## orthorhombic MgZn3O4 [Pmn21], ion: Cu, by: interstitial, directions: 3
HSE06 (on a learned potential's structures, which DFT didn't relax again where its forces were small, with any size correction from that potential's own relaxations, and in HSE06's lattice) results
remark: here with no correction for the supercell's size
HSE06-calculated migration energy Em for 3D diffusion of Cu_i: 0.70 eV